Simulation summary

- TiV₃O₈ (P1): r2SCAN+U electron density of states mass 2.7 m_e, effective density of conduction states at 300 K 1.1e+20 per cm³, distance to the next conduction band of its spin 0.21 eV, distance to the conduction bottom of the other spin 0.85 eV, hole mass 3.6 m_e, hole density of states mass 4.1 m_e
- C₁₆H₁₂ClFN₂ (P1̄): r2SCAN+rVV10 electron density of states mass 5.6 m_e, effective density of conduction states at 300 K 3.3e+20 per cm³, distance to the next conduction band 0.28 eV, hole density of states mass 21 m_e, effective density of valence states at 300 K 2.3e+21 per cm³, distance to the next valence band 0.06 eV
- Rb2CrTiS4 (Fddd): r2SCAN+rVV10 electron density of states mass 1.9 m_e, effective density of conduction states at 300 K 6.4e+19 per cm³, distance to the next conduction band of its spin 0.15 eV, distance to the conduction bottom of the other spin 0.40 eV, hole mass 6.6 m_e, hole density of states mass 5.9 m_e
- C₁₅H₁₃N₃O₂S (P1̄): r2SCAN+rVV10 electron density of states mass 8.3 m_e, effective density of conduction states at 300 K 6e+20 per cm³, distance to the next conduction band 0.22 eV, hole mass 15 m_e, hole density of states mass 11 m_e, effective density of valence states at 300 K 8.9e+20 per cm³
- Li₂Np₂VS₆ (C2/m): r2SCAN electron density of states mass 9.7 m_e, effective density of conduction states at 300 K 7.5e+20 per cm³, distance to the next conduction band of its spin 0.00 eV, distance to the conduction bottom of the other spin 0.89 eV, hole mass 5.4 m_e, hole density of states mass 3.2 m_e
- Zr₃SBr₇ (P3m1): r2SCAN+rVV10 electron density of states mass 5.3 m_e, effective density of conduction states at 300 K 3.1e+20 per cm³, distance to the next conduction band of its spin 0.11 eV, hole mass 11 m_e, hole density of states mass 9.1 m_e, effective density of valence states at 300 K 6.9e+20 per cm³
- Cs₃Ce₂BiSe₆ (C2/m): r2SCAN+rVV10 electron density of states mass 13 m_e, effective density of conduction states at 300 K 1.1e+21 per cm³, distance to the next conduction band of its spin 0.00 eV, distance to the conduction bottom of the other spin 0.28 eV, hole density of states mass 15 m_e, effective density of valence states at 300 K 1.5e+21 per cm³
- C₃H₈Cl₅N₂NaO₂Os (P1̄): r2SCAN+rVV10 electron density of states mass 11 m_e, effective density of conduction states at 300 K 9.4e+20 per cm³, distance to the next conduction band of its spin 0.05 eV, hole mass 49 m_e, hole density of states mass 14 m_e, effective density of valence states at 300 K 1.3e+21 per cm³
- FeSc(AsO₄)₂ (I4̄m2): r2SCAN+U electron density of states mass 13 m_e, effective density of conduction states at 300 K 1.2e+21 per cm³, distance to the next conduction band of its spin 0.01 eV, hole mass 2.8 m_e, hole density of states mass 4.2 m_e, effective density of valence states at 300 K 2.2e+20 per cm³
- NaPaAs2 (R-3m): r2SCAN+rVV10 electron density of states mass 13 m_e, effective density of conduction states at 300 K 1.2e+21 per cm³, distance to the next conduction band 0.06 eV, hole mass 1.1 m_e, hole density of states mass 8.9 m_e, effective density of valence states at 300 K 6.7e+20 per cm³
- CsNaSeF₆ (P312): r2SCAN electron density of states mass 2.0 m_e, effective density of conduction states at 300 K 7.1e+19 per cm³, distance to the next conduction band 0.29 eV, hole mass 13 m_e, hole density of states mass 12 m_e, effective density of valence states at 300 K 1.1e+21 per cm³
- Mn₂FeGaO₆ (P1): r2SCAN+U electron density of states mass 1.6 m_e, effective density of conduction states at 300 K 5e+19 per cm³, distance to the next conduction band of its spin 0.72 eV, distance to the conduction bottom of the other spin 2.38 eV, hole mass 2.2 m_e, hole density of states mass 2.7 m_e
- LiMnIrO₆ (C2): r2SCAN electron density of states mass 8.0 m_e, effective density of conduction states at 300 K 5.7e+20 per cm³, distance to the next conduction band of its spin 0.32 eV, hole mass 2.7 m_e, hole density of states mass 4.3 m_e, effective density of valence states at 300 K 2.2e+20 per cm³
- CdC₆O₄Cl₂·3H₂O (C2/c): r2SCAN+rVV10 electron density of states mass 5.3 m_e, effective density of conduction states at 300 K 3.1e+20 per cm³, distance to the next conduction band 0.00 eV, hole mass 5.4 m_e, hole density of states mass 8.6 m_e, effective density of valence states at 300 K 6.4e+20 per cm³
- C₁₈H₄₈GeSi₃Sn (R3): r2SCAN+rVV10 electron density of states mass 0.94 m_e, effective density of conduction states at 300 K 2.3e+19 per cm³, distance to the next conduction band 0.49 eV, hole mass 15 m_e, hole density of states mass 11 m_e, effective density of valence states at 300 K 8.6e+20 per cm³
- Cs2Ca3(SO4)4 (P21/c): r2SCAN electron density of states mass 0.54 m_e, effective density of conduction states at 300 K 9.9e+18 per cm³, distance to the next conduction band 1.00 eV, hole mass 19 m_e, hole density of states mass 15 m_e, effective density of valence states at 300 K 1.4e+21 per cm³
- Li₂AgVSe₄ (I4̄): r2SCAN electron density of states mass 1.1 m_e, effective density of conduction states at 300 K 2.8e+19 per cm³, distance to the next conduction band 0.32 eV, hole mass 1.6 m_e, hole density of states mass 3.1 m_e, effective density of valence states at 300 K 1.4e+20 per cm³
- BiHfTaO₆ (P3̄1c): r2SCAN electron density of states mass 1.9 m_e, effective density of conduction states at 300 K 6.7e+19 per cm³, distance to the next conduction band 0.31 eV, hole mass 0.59 m_e, hole density of states mass 0.58 m_e, effective density of valence states at 300 K 1.1e+19 per cm³
- CsMgPO₄ (Pnma): r2SCAN electron density of states mass 0.46 m_e, effective density of conduction states at 300 K 7.8e+18 per cm³, distance to the next conduction band 1.06 eV, hole mass 3.0 m_e, hole density of states mass 6.4 m_e, effective density of valence states at 300 K 4e+20 per cm³
- Y2CF2 (P-3m1): r2SCAN electron density of states mass 1.5 m_e, effective density of conduction states at 300 K 4.4e+19 per cm³, distance to the next conduction band 2.84 eV, hole mass 2.6 m_e, hole density of states mass 8.6 m_e, effective density of valence states at 300 K 6.3e+20 per cm³
- Rb₄SrPu₃O₁₂ (Im3̄m): r2SCAN electron density of states mass 10 m_e, effective density of conduction states at 300 K 8.5e+20 per cm³, distance to the next conduction band of its spin 0.00 eV, distance to the conduction bottom of the other spin 1.11 eV, hole mass 1.4 m_e, hole density of states mass 1.3 m_e
- BaZnCr2O8 (R-3): r2SCAN electron density of states mass 13 m_e, effective density of conduction states at 300 K 1.1e+21 per cm³, distance to the next conduction band 0.06 eV, hole mass 4.2 m_e, hole density of states mass 13 m_e, effective density of valence states at 300 K 1.2e+21 per cm³
- Sr2Mn2OSe2F2 (I4/mmm): r2SCAN electron density of states mass 2.6 m_e, effective density of conduction states at 300 K 1.1e+20 per cm³, distance to the next conduction band of its spin 0.00 eV, hole mass 1.9 m_e, hole density of states mass 5.2 m_e, effective density of valence states at 300 K 3e+20 per cm³
- Tl5PuTe4 (C2/m): r2SCAN+rVV10 electron density of states mass 0.84 m_e, effective density of conduction states at 300 K 1.9e+19 per cm³, distance to the next conduction band of its spin 0.29 eV, hole mass 2.8 m_e, hole density of states mass 3.2 m_e, effective density of valence states at 300 K 1.4e+20 per cm³